Calculated properties

DFT-r2SCAN gives cubic calcium sulphate (F$\bar{4}$3m) (under uniaxial strain of +1% in the [111] direction) an electron band mass of 0.71 m₀.

DFT-PBE predicts that tetragonal MoO$_{8}$Pb$_{2}$W (I$\bar{4}$) has an electron band mass of 1.19 m₀.

DFT-PBEsol predicts that rhombohedral AlAs$_{2}$Sc (R3m) has an electron band mass of 0.91 m₀.

DFT-PBEsol gives cubic perovskite yttrium orthoaluminate an electron band mass of 0.45 m₀.